DFT results

trigonal ScGaAlN3 in P-3m1 | PET-OMAD-S (machine-learned potential) | elastic stiffness coefficient c44 140.1 GPa | Hill-averaged Poisson ratio 0.218 | polycrystalline P-wave velocity 9.056 km/s | polycrystalline shear wave velocity 5.437 km/s | θ_D from elastic constants 842.1 K
tetragonal Hg4ZnS5 in I-4m2 | DFT (PBEsol) | elastic stiffness coefficient c44 27.01 GPa | Hill-averaged Poisson ratio 0.369 | polycrystalline P-wave velocity 3.512 km/s | polycrystalline shear wave velocity 1.598 km/s | θ_D from elastic constants 185.9 K
trigonal CdZn5S4Te2 in P3m1 | DFT (PBEsol) | elastic stiffness coefficient c44 21.22 GPa | Hill-averaged Poisson ratio 0.318 | polycrystalline P-wave velocity 4.412 km/s | polycrystalline shear wave velocity 2.279 km/s | θ_D from elastic constants 267.5 K
hexagonal Li2Ba2SbAs in P-6m2 | PET-OMat-S+D3(BJ) (machine-learned potential) | elastic stiffness coefficient c44 30.33 GPa | Hill-averaged Poisson ratio 0.201 | polycrystalline P-wave velocity 3.859 km/s | polycrystalline shear wave velocity 2.361 km/s | θ_D from elastic constants 253.8 K
hexagonal PbGe5 in P63mc | PET-OMAD-S (machine-learned potential) | elastic stiffness coefficient c44 18.82 GPa | Hill-averaged Poisson ratio 0.307 | polycrystalline P-wave velocity 3.685 km/s | polycrystalline shear wave velocity 1.944 km/s | θ_D from elastic constants 219.5 K
tetragonal Hf5Mg in P4/mmm | MACE-MPA-0 (machine-learned potential) | elastic stiffness coefficient c44 58.90 GPa | Hill-averaged Poisson ratio 0.313 | polycrystalline P-wave velocity 3.497 km/s | polycrystalline shear wave velocity 1.825 km/s | θ_D from elastic constants 215.5 K
Hg3Se2Te in P3m1 | Stillinger-Weber (force field) | elastic stiffness coefficient c44 15.30 GPa | Hill-averaged Poisson ratio 0.344 | polycrystalline P-wave velocity 2.909 km/s | polycrystalline shear wave velocity 1.418 km/s | θ_D from elastic constants 152.8 K
tetragonal NaGaGeO4 in I-4 | DFT-LDA (remark: doubtful: it relaxed to a cell whose proportions differ from the given one's by over 8%) | elastic stiffness coefficient c44 29.16 GPa | Hill-averaged Poisson ratio 0.306 | polycrystalline P-wave velocity 4.211 km/s | polycrystalline shear wave velocity 2.225 km/s | θ_D from elastic constants 311.2 K
MgZr2N in R3m | PET-OMat-S (machine-learned potential) | elastic stiffness coefficient c44 30.92 GPa | Hill-averaged Poisson ratio 0.268 | polycrystalline P-wave velocity 5.326 km/s | polycrystalline shear wave velocity 2.998 km/s | θ_D from elastic constants 377.3 K
tetragonal MgAg2Sn in P4/mmm | PET-OMAD-S (machine-learned potential) | elastic stiffness coefficient c44 22.28 GPa | Hill-averaged Poisson ratio 0.354 | polycrystalline P-wave velocity 3.602 km/s | polycrystalline shear wave velocity 1.713 km/s | θ_D from elastic constants 215.4 K
hexagonal KLiTe in P-6m2 | PET-MAD-S 1.6+D3(BJ) (machine-learned potential) | elastic stiffness coefficient c44 10.52 GPa | Hill-averaged Poisson ratio 0.203 | polycrystalline P-wave velocity 3.600 km/s | polycrystalline shear wave velocity 2.198 km/s | θ_D from elastic constants 230.6 K
rhombohedral TiTaZnC in R3m | PET-MAD-S 1.6 (machine-learned potential) | elastic stiffness coefficient c44 67.32 GPa | Hill-averaged Poisson ratio 0.284 | polycrystalline P-wave velocity 5.138 km/s | polycrystalline shear wave velocity 2.822 km/s | θ_D from elastic constants 391.4 K
tetragonal VMnAl in I4mm | MACE-MPA-0 (machine-learned potential) | elastic stiffness coefficient c44 101.6 GPa | Hill-averaged Poisson ratio 0.255 | polycrystalline P-wave velocity 7.141 km/s | polycrystalline shear wave velocity 4.098 km/s | θ_D from elastic constants 578.2 K
CsLuO2 in P63/mmc | PET-OMAD-S (machine-learned potential) | elastic stiffness coefficient c44 65.11 GPa | Hill-averaged Poisson ratio 0.269 | polycrystalline P-wave velocity 4.803 km/s | polycrystalline shear wave velocity 2.701 km/s | θ_D from elastic constants 346.5 K
CaIn2Si2 in P-3m1 | PET-OMAD-S (machine-learned potential) | elastic stiffness coefficient c44 23.26 GPa | Hill-averaged Poisson ratio 0.270 | polycrystalline P-wave velocity 4.330 km/s | polycrystalline shear wave velocity 2.431 km/s | θ_D from elastic constants 280.3 K
CsZnAs in P4/nmm | DFT (PBEsol) | elastic stiffness coefficient c44 10.94 GPa | Hill-averaged Poisson ratio 0.178 | polycrystalline P-wave velocity 2.607 km/s | polycrystalline shear wave velocity 1.631 km/s | θ_D from elastic constants 176.9 K
W3NbSi8 in P4/mmm | PET-OMAD-S (machine-learned potential) | elastic stiffness coefficient c44 159.7 GPa | Hill-averaged Poisson ratio 0.195 | polycrystalline P-wave velocity 6.757 km/s | polycrystalline shear wave velocity 4.158 km/s | θ_D from elastic constants 571.9 K
tetragonal EuAgTeF in P4/nmm | SevenNet-0 (machine-learned potential) | elastic stiffness coefficient c44 18.38 GPa | Hill-averaged Poisson ratio 0.354 | polycrystalline P-wave velocity 3.195 km/s | polycrystalline shear wave velocity 1.519 km/s | θ_D from elastic constants 180.1 K
V4NbC4 in I4/m | GFN1-xTB (tight binding) | elastic stiffness coefficient c44 79.25 GPa | Hill-averaged Poisson ratio 0.273 | polycrystalline P-wave velocity 6.872 km/s | polycrystalline shear wave velocity 3.841 km/s | θ_D from elastic constants 604.9 K
tetragonal In2S2Te in I41md | PET-OMAD-S (machine-learned potential) | elastic stiffness coefficient c44 11.04 GPa | Hill-averaged Poisson ratio 0.246 | polycrystalline P-wave velocity 2.689 km/s | polycrystalline shear wave velocity 1.560 km/s | θ_D from elastic constants 164.3 K
tetragonal MnFeZn4 in P4/mmm | PET-OMat-S (machine-learned potential) | elastic stiffness coefficient c44 59.49 GPa | Hill-averaged Poisson ratio 0.320 | polycrystalline P-wave velocity 4.369 km/s | polycrystalline shear wave velocity 2.248 km/s | θ_D from elastic constants 314.0 K
LuIn2GaO6 in P-6m2 | PET-OMat-S (machine-learned potential) | elastic stiffness coefficient c44 64.32 GPa | Hill-averaged Poisson ratio 0.336 | polycrystalline P-wave velocity 5.603 km/s | polycrystalline shear wave velocity 2.788 km/s | θ_D from elastic constants 394.1 K
tetragonal MgCd2ZnTe4 in I-4 | PET-MAD-S 1.6 (machine-learned potential) | elastic stiffness coefficient c44 21.73 GPa | Hill-averaged Poisson ratio 0.325 | polycrystalline P-wave velocity 3.421 km/s | polycrystalline shear wave velocity 1.740 km/s | θ_D from elastic constants 181.0 K
tetragonal distrontium silicate in I4/mmm | SevenNet-l3i5 (machine-learned potential) | elastic stiffness coefficient c44 67.97 GPa | Hill-averaged Poisson ratio 0.268 | polycrystalline P-wave velocity 6.634 km/s | polycrystalline shear wave velocity 3.734 km/s | θ_D from elastic constants 534.9 K